Calculated properties

MACE-MPA-0 (machine-learned potential) predicts that Ga2 In1 S3 Sc6 (C2/m, no. 12) has an atomic volume of 19.9 Å³/atom.